Calculated properties

[DFT-LDA] Ca5Mg4Y in P4/mmm, (110) surface, 10.9 Å film: electron work function = 2.04 eV
[vdW-DF2] AgIn5S4Se4 in P-42m, As substituting for Se, 1 in 8 (remark: doubtful: it includes the strain energy of another functional's geometry): substitutional energy = 1.17 eV
[HSE06 hybrid DFT] paramontroseite VO2 in Pnma, (100) surface, 18.5 Å film: total magnetic moment per atom = 0.33 μB/atom
[AM05] cubic CuMgNiSc in No. 216: electronic DOS in a window of about ±0.4 eV centered on the Fermi energy = 0.668 states/eV per atom
[HSE06 hybrid DFT] tetragonal AsBaFHg(100) slab in No. 129, film 6.7 angstroms in thickness (remark: doubtful: it includes the strain energy of another functional's geometry): surface energy per unit area = 0.48 J/m²
[HSE06 hybrid DFT] cubic As3BiGa4 in No. 215, selenium replacing arsenic, site fraction 1/12: calculated gap between the highest occupied and lowest unoccupied levels = 0.000 eV
[HSE06 hybrid DFT] tetragonal Al3AsP2 in No. 115: calculated width of the largest electronic gap close to EF = 2.136 eV, calculated gap between the highest occupied and lowest unoccupied levels = 2.136 eV
[HSE06 hybrid DFT] hexagonal Ca2Ga6Y(10-10) slab in No. 191, film 6.3 angstroms in thickness (remark: doubtful): electronic DOS in a window of about ±0.2 eV centered on the Fermi energy = 0.501 states/eV per atom
[r2SCAN meta-GGA] cubic Co2GaIr(110) slab in No. 216, film 8.2 angstroms in thickness: electronic DOS in a window of about ±0.2 eV centered on the Fermi energy = 0.555 states/eV per atom, degree of spin polarisation around EF = -35.48 %, maximum site-projected spin moment = 2.277 μB
[r2SCAN meta-GGA] tetragonal magnesium dicarbide in No. 136, tellurium replacing magnesium, x_Te = 12.5%: lattice parameter a = 4.018 Å, length of lattice vector c = 4.937 Å, average distance from the dopant site to its 2 nearest neighbors = 2.296 Å, atomic volume change ΔΩ/Ω0 = 4.706 %
[r2SCAN meta-GGA] monoclinic Al2N3Sc in No. 8, magnesium replacing scandium (site 2 of 2), site fraction 1/6: total spin moment ms of the cell = 1 μB, maximum site-projected spin moment = 0.231 μB
[rVV10] WMoSSe3 in P21/m: bulk modulus B0 = 52 GPa
[r2SCAN meta-GGA] LaRu2NiGa4 in R-3m, (10-10) surface, 4.8 Å film: average nearest-neighbor distance ⟨dNN⟩ = 2.493 Å, z_max − z_min of the slab's atomic positions = 4.414 Å, shortest interatomic distance = 2.341 Å
[r2SCAN meta-GGA] Ti4ZnGeC2 in P-6m2, N substituting for C, 1 in 8: substitutional energy = -1.92 eV
[HSE06 hybrid DFT] tetragonal cadmium difluoride(110) slab in No. 136, film 14.5 angstroms in thickness: IP = 9.42 eV [expt.: CdF2 (Fm-3m): ionisation energy 11.7 eV (photoemission threshold, Ar-sputtered and annealed surface, UPS)]
[MACE-MPA-0 (machine-learned potential)] Hf2ZrTiIr8Zn4 in Imm2: polycrystalline transverse sound velocity = 1.582 km/s, θD from the mean sound velocity = 214.4 K
[GGA-PBEsol] ScPdP in P31m, Au substituting for Pd, 1 in 9: substitutional energy = 1.12 eV
[r2SCAN meta-GGA] rutile-type iridium(IV) oxide, carbon replacing oxygen, x_C = 12.5%: electronic DOS in a window of about ±0.4 eV centered on the Fermi energy = 0.428 states/eV per atom
[r2SCAN+D3(BJ)] rhombohedral As3Ga4In3P4 in No. 160, neutral vacancy on the gallium sublattice (next to 4 As), vs. pure elements, 42 atoms/cell (remark: doubtful: it includes the strain energy of another functional's geometry): ΔEf = 2.76 eV
[vdW-DF2] tetragonal HfPd5Zn in No. 123, neutral zinc-on-hafnium antisite defect, vs. pure elements, 28 atoms/cell (remark: doubtful: it includes the strain energy of another functional's geometry): ΔEf = 1.80 eV
[optB88-vdW] tetragonal AlZn in No. 129, neutral zinc-on-aluminum antisite defect, 32-site supercell (remark: doubtful): electronic DOS in a window of about ±0.4 eV centered on the Fermi energy = 0.336 states/eV per atom
[r2SCAN meta-GGA] hexagonal CuSiY in No. 187: electronic DOS in a window of about ±0.2 eV centered on the Fermi energy = 0.509 states/eV per atom, average Fermi velocity = 4.730 10⁵ m/s
[HSE06 hybrid DFT] orthorhombic In2LaRh(001) slab in No. 63, film 11.9 angstroms in thickness (remark: doubtful: it includes the strain energy of another functional's geometry): surface energy per unit area = 1.21 J/m²
[WC] rhombohedral Pb3S4Sn(10-10) slab in No. 166, film 6.0 angstroms in thickness (remark: doubtful: the gap is so narrow that the bands may be crossed or inverted): calculated VBM–CBM gap = 0.12 eV
[DFT-LDA] trigonal MoTa3Zn8 in No. 156: electronic DOS in a window of about ±0.4 eV centered on the Fermi energy = 0.412 states/eV per atom
[GGA-PBEsol] monoclinic La8SSb2Se5 in No. 8, far configuration: electronic DOS in a window of about ±0.4 eV centered on the Fermi energy = 0.568 states/eV per atom, pair interaction energy E_int (negative values indicate attraction) = 0.033 eV
[GGA-PBEsol] Ti2NbAl9 in I4/mmm, Sc substituting for Ti, 1 in 8 (remark: doubtful: it relaxed to a cell whose proportions differ from the given one's by over 8%): substitutional energy = 0.27 eV
[GGA-PBEsol] BaLaAgS3 in Cmcm, Sb substituting for S (5-fold site), 1 in 18: total spin moment ms of the cell = 1 μB, maximum site-projected spin moment = 0.290 μB
[SevenNet-l3i5 (machine-learned potential)] CsVP2S7 in C2, Sb substituting for P, 1 in 6: substitutional energy = 0.57 eV
[DFT-LDA] orthorhombic Ni2SbSn(100) slab in No. 57, film 7.9 angstroms in thickness (remark: doubtful: it includes the strain energy of another functional's geometry): surface energy per unit area = 1.51 J/m²
[r2SCAN meta-GGA] GeRhTe3, neutral germanium-on-tellurium antisite defect in a sheet, 30-site supercell: z_max − z_min of the atomic positions = 3.334 Å, average nearest-neighbor outward relaxation at the defect site = -0.033 Å, largest displacement of a host atom = 0.411 Å
[r2SCAN meta-GGA] Ba2InO4 in I4/mmm, (001) surface, 13.2 Å film: surface energy per unit area = 0.56 J/m²